Computed values

intermediate in the aqueous cleavage of the Si-O bond of Si(OH)3-OPO(OH)2 (a cluster model of phosphosilicate glass) by F⁻ with NH4⁺, 3 further explicit waters, etchant at 1 mol/L, its parts already together, associative path; at this point: adduct by B3LYP-D4/C-PCM → Si(central)–O(leaving) bond length 1.787 angstrom, new Si–F bond length 1.720 angstrom, new bond–leaving group bond angle 179 degrees
the third transition state in the aqueous cleavage of the Si-O bond of Si(OSiH3)2(OH)-OH (a cluster model of SiO2) by F⁻ with NH4⁺, 3 further explicit waters, etchant at 1 mol/L, its parts already together, associative path; at this point: Si-O breaks and H transfer by B3LYP-D4/C-PCM → Si(central)–O(leaving) bond length 2.202 angstrom, absolute value of the imaginary frequency 102 cm⁻¹
intermediate in the aqueous cleavage of the Si-O bond of Si(OH)2-O in the ring Si(OH)2O(SiH2O)3 (a cluster model of SiO2) by H2F3⁻, 3 further explicit waters, etchant at 1 mol/L, associative path; at this point: adduct by B3LYP-D4/C-PCM → Si(central)–O(leaving) bond length 1.792 angstrom, new Si–F bond length 1.707 angstrom, new bond–leaving group bond angle 176 degrees
the third transition state in the aqueous cleavage of the Si-O bond of Si(OSiH3)3-OSiH3 (a cluster model of SiO2) by H2F3⁻, 3 further explicit waters, etchant at 1 mol/L, associative path; at this point: Si-O breaks by B3LYP-D4/C-PCM → Si(central)–O(leaving) bond length 2.268 angstrom, absolute value of the imaginary frequency 109 cm⁻¹
the first intermediate in the aqueous cleavage of the Si-O bond of SiH(SiH3)2-OH (a cluster model of silicon) by water, 3 further explicit waters, in pure water, associative path; at this point: adduct by B3LYP-D4/C-PCM → Si(central)–O(leaving) bond length 1.746 angstrom
TS2 for Si–O bond cleavage in Si(OSiH3)(OH)F-OSiH3 (SiO2 cluster model) by aqueous H2F3⁻, 3 further explicit waters, etchant at 1 mol/L, associative path; at this point: H transfer by B3LYP-D4/C-PCM → Si(central)–O(leaving) bond length 1.862 angstrom, absolute value of the imaginary frequency 471 cm⁻¹
second transition state in the aqueous cleavage of the Si-O bond of SiF3-OGa(OH)2(H2O) (a cluster model of a silicate of Ga) by F⁻, 3 further explicit waters, etchant at 1 mol/L, associative path; at this point: H transfer by B3LYP-D4/C-PCM → Si(central)–O(leaving) bond length 1.669 angstrom, absolute value of the imaginary frequency 552 cm⁻¹
second transition state in the aqueous cleavage of the Si-O bond of Si(OH)-O at a corner of the cube Si8O12, whose other corners bear H (a cluster model of SiO2) by F⁻, 3 further explicit waters, etchant at 1 mol/L, associative path; at this point: Si-O breaks by B3LYP-D4/C-PCM → Si(central)–O(leaving) bond length 2.359 angstrom
the gas-phase ligand exchange Si(OCH3)4 + AlCl3 → SiCl(OCH3)3 + Al(CH3O)Cl2 by ωB97X-D3(BJ) → r(Si–O) of the reacting bond in the first reactant 1.63 angstrom, Mayer bond order (MBO) of the reactive Si–O bond in the first reactant 1.21, Hirshfeld atomic charge on silicon in reactant 1 0.55 e, r(Al-Cl) for the reacting bond of reactant 2 2.07 angstrom, Mayer bond order of the reacting Al-Cl bond in the second reactant 1.27, Hirshfeld charge on Al in the second reactant 0.54 e
the first transition state in the aqueous cleavage of the Si-O bond of Si(OH)3-OAl(OH)2(H2O) (a cluster model of a silicate of Al) by H3PO4, 3 further explicit waters, etchant at 1 mol/L, associative path; at this point: Si-O forms and H transfer by B3LYP-D4/C-PCM → Si(central)–O(leaving) bond length 1.678 angstrom, absolute value of the imaginary frequency 854 cm⁻¹, length of the partially formed Si-O bond 1.873 angstrom, entering group–reaction centre–leaving group angle 90 degrees
intermediate in the aqueous cleavage of the Si-O bond of Si(OH)2F-OH by H2PO4⁻, 3 further explicit waters, etchant at 1 mol/L, associative path; at this point: adduct by B3LYP-D4/C-PCM → Si(central)–O(leaving) bond length 1.687 angstrom
second transition state in the aqueous cleavage of the Si-O bond of SiH(CH3)2-OSiH3 (a cluster model of a silylated oxide or low-k film) by acid hydrolysis with H3O⁺, 3 further explicit waters, etchant at 1 mol/L, associative path; at this point: Si-O breaks by B3LYP-D4/C-PCM → Si(central)–O(leaving) bond length 2.330 angstrom, absolute value of the imaginary frequency 48 cm⁻¹